Calculated properties

crystal & symmetry & system & method & remark & result \\
\hline
monoclinic ScZr2Ta3C6 & C2/m, #12 & - & r2SCAN & - & cell volume per atom 12 Å^3/atom \\
monoclinic Cu2CdSiS4 & Pc, #7 & sulfur vacancy & the study of a defect in HSE06 (with r²SCAN+rVV10's lattice and size correction) & - & HSE06 donor charge transition level below the conduction band minimum 2.54 eV \\
hexagonal Y3GeN2 & P63/mmc, #194 & - & r2SCAN & - & crystallographic density D_x 5.76 g cm⁻³; ΔE vs. competing phases 106 meV per atom; cohesive energy per atom 5.83 eV/atom; N(E_F) 0.17 per eV per atom \\
orthorhombic ZnAlSbTe & P2221, #17 & - & r²SCAN+rVV10 & - & net magnetization 0.0 Bohr magnetons per atom \\
orthorhombic Sc4SeS4 & C2221, #20 & - & r2SCAN & - & crystallographic density D_x 3.49 g cm⁻³; ΔE vs. competing phases 64 meV per atom; cohesive energy per atom 5.49 eV/atom; N(E_F) 0.32 per eV per atom \\
K2TiCl4 & Pbam & neutral Ti vacancy, Ti-rich & r²SCAN+U & - & E_f 2.1 eV \\
tetragonal Zn2InNbN4 & I-42m, #121 & - & DD-r²SCANH with spin-orbit coupling & - & calculated electronic band gap 3.3 eV \\
orthorhombic Sr3FeGaO6 & Cmcm, #63 & - & r²SCAN+U & - & modulus of elasticity in shear 62 GPa; Young's modulus E 159 GPa \\
monoclinic Cs4Pr6OsI13(11-2) slab & C2/m, #12 & - & r²SCAN+rVV10 & - & surface energy γ 0.2 J/m^2 \\
Fe2AlB2 & P4/mbm & - & r2SCAN & - & crystallographic density D_x 6.02 g cm⁻³; ΔE vs. competing phases -57 meV per atom; cohesive energy per atom 5.37 eV/atom; N(E_F) 0.11 per eV per atom \\
tetragonal Cs2Hf2CP2 & I4/mmm, #139 & - & HSE06 & - & calculated electronic band gap 0.0 eV \\
Al2Cr3O12 & Pbcn & - & HSE06 & - & calculated E_g (direct) 3.63 eV \\
tetragonal Sr2CaSiO5 & P4/ncc, #130 & - & r2SCAN & - & cell volume per atom 15 Å^3/atom \\
Cd4SeS3 & R-3m & - & r2SCAN & - & bulk elastic modulus 79 GPa \\
CsTbS2 & R-3m & - & HSE06 & 4f levels left out & calculated electronic band gap 3.0 eV \\
triclinic MgNiIn4Al4F30(1-10) slab & P-1, #2 & - & r²SCAN+rVV10 & a learned potential puts a cut that couldn't be used 0.12 J/m² lower & VBM depth below vacuum (semi-local functional) 10.56 eV; semilocal EA 8.78 eV \\
triclinic Li12OsMo5O24 & P1, #1 & - & HSE06 & the magnetic order is undecided & net magnetization 0.0 Bohr magnetons per atom \\
tetragonal Ti5IrO12 & I41md, #109 & - & r²SCAN+U & - & crystallographic density D_x 5.46 g cm⁻³; ΔE vs. competing phases 45 meV per atom \\
orthorhombic Cs12LiAg5BiTa5Te24 & F222, #22 & neutral silver vacancy, under silver-rich conditions & r2SCAN & - & E_f 1.4 eV \\
tetragonal LiMnSe2(213) slab & I-42d, #122 & - & r2SCAN & - & surface energy γ 0.4 J/m^2 \\
monoclinic Sr5Cr2N6 & C2/c, #15 & - & r2SCAN & - & ECS flatness 1.16; weighted surface energy γ̄ (Wulff shape) 0.72 J/m^2 \\
trigonal Sr3Ga3Ge2TaO14 & P321, #150 & - & DD-RSH-CAM with spin-orbit coupling & - & calculated DD-RSH-CAM direct–fundamental gap difference E_g,dir − E_g 0.08 eV \\
B1 RbF & - & - & a fit to the RPA's screening (on r²SCAN's bands) & - & screening parameter 1.39 Å⁻¹ \\
rhombohedral MgNi2O3 & R3m, #160 & - & r²SCAN+U & - & crystallographic density D_x 5.69 g cm⁻³; ΔE vs. competing phases 41 meV per atom \\